Computed values

intermetallic ReNiZn4Cd2 (P4/mmm, #123) was studied in MACE-MPA-0 (machine-learned potential), where its average volume per atom equals 15.2 A^3/atom.